{"formula": "Na3LiRuO5", "sg": "P-1", "xc": "DFT-r2SCAN", "distance to the next valence band of its spin [eV]": 0.03}